Computed values

5-layer stack of MoS2 in AbA CaC AbA BaB AbA stacking, anion positions in capital letters, lowest atomic plane first by HSE06 on r²SCAN+rVV10 geometries (remark: not checked against measurements) → V_2 − V_1 (mean electrostatic potential at each layer's atoms, layers numbered from the bottom) 56.6 mV, V_3 − V_2 (mean electrostatic potential at each layer's atoms, layers numbered from the bottom) -51.3 mV, V_4 − V_3 (mean electrostatic potential at each layer's atoms, layers numbered from the bottom) -1.2 mV, V_5 − V_4 (mean electrostatic potential at each layer's atoms, layers numbered from the bottom) -6.5 mV
AbA BaB AbA BaB AbA-stacked 5-layer WSe2, anion positions in capital letters, lowest atomic plane first by r²SCAN+rVV10 (remark: not checked against measurements) → V_2 − V_1 (mean electrostatic potential at each layer's atoms, layers numbered from the bottom) 7.1 mV, upward e⁻ transfer (layer 1 → layer 2) -0.10 ×10¹² cm⁻², V_3 − V_2 (mean electrostatic potential at each layer's atoms, layers numbered from the bottom) 0.2 mV, upward e⁻ transfer (layer 2 → layer 3) 0.00 ×10¹² cm⁻², V_4 − V_3 (mean electrostatic potential at each layer's atoms, layers numbered from the bottom) -0.2 mV, upward e⁻ transfer (layer 3 → layer 4) 0.00 ×10¹² cm⁻²
AbA/CaC/AbA/BcB-stacked 4-layer WS2, anion positions in capital letters, lowest atomic plane first by rev-vdW-DF2 with spin-orbit coupling (remark: not checked against measurements) → V_2 − V_1 (mean electrostatic potential at each layer's atoms, layers numbered from the bottom) 67.9 mV, V_3 − V_2 (mean electrostatic potential at each layer's atoms, layers numbered from the bottom) -60.2 mV, V_4 − V_3 (mean electrostatic potential at each layer's atoms, layers numbered from the bottom) -68.4 mV